Compound, System, Theory, Theoretical lowest direct bandgap [eV], E(ε) − E(0) [meV atom⁻¹], Uniaxial tensile stress (negative in compression) [GPa]
CdI2-type S2Si, +1.5% uniaxial strain along [11-20], HSE06+D3(BJ), 2.854, 2.517, 3.155